Simulation summary

At the r2SCAN with HSE06 band edges level, NiGe on top of BeTe(001) (remark: this method failed a lab check: a barrier's change between two contacts on one III–V crystal; this method failed a lab check: a barrier's change between two nitrides or other such compounds on Si or Ge) shows a barrier height ΦBn of 1.66 eV and a barrier height ΦBp of 0.75 eV.
According to r2SCAN+rVV10 with HSE06 band edges, Pbam Ti9Se2(100) on F-43m BN(110) (remark: this method failed a lab check: a barrier's change between two metals on one substrate) has a barrier height ΦBn of 3.05 eV and a barrier height ΦBp of 2.74 eV.
According to a dielectric-dependent hybrid with spin–orbit coupling, the KTaO3–CaHfO3 heterointerface, strained to KTaO3 (001) (remark: this method failed a lab check: barrier for electrons) has a CBO (CaHfO3 relative to KTaO3) of 2.660 eV.
According to r2SCAN+rVV10 with HSE06 band edges, Ti2InN(0001) on BaTe3(100) (remark: this method failed a lab check: a barrier's change between two metals on one substrate) has a barrier height ΦBn of 1.07 eV and a barrier height ΦBp of 0.31 eV.